Calculated properties

an isolated pair of neutral Sn and Hf atoms, lowest electronic state found, head-on collision, by centre-of-mass energy | scalar-relativistic ωB97M-V (remark: not checked against measurements; lacks spin-orbit coupling, which matters here) | classical turning point at 1 eV: 2.091 Å | classical turning point at 3 eV: 1.982 Å | classical turning point at 10 eV: 1.778 Å | classical turning point at 30 eV: 1.533 Å | classical turning point at 100 eV: 1.240 Å
reaction NH3* → NH2* + H* on Si-terminated ZrSi2(021) (axes c < a < b) | rev-vdW-DF2 (remark: this method missed its lab check) | forward barrier E_a,fwd, referenced to the adsorbed reactant: 0.84 eV | energy of the activated complex relative to the reactant in the gas phase: -0.12 eV
TiAlN2 in I41/amd, F trapped at a vacancy of N, F next to 3 Al and 3 Ti, including the vacancy's formation, F taken from F2 gas, removed N referred to the pure element | PBEsol on rescaled r2SCAN geometries (remark: not checked against measurements) | dissolution energy neglecting zero-point vibrations: 0.19 eV | solution energy including r2SCAN zero-point energy: 0.21 eV
rhombohedral BaTiO₃, In_{Ba} | DD-RSH-CAM (remark: a charge may not be stable; this method missed its lab check on levels) | spectral width of the emission at T = 300 K (h⁺ capture, initial q = 0): 0.66 eV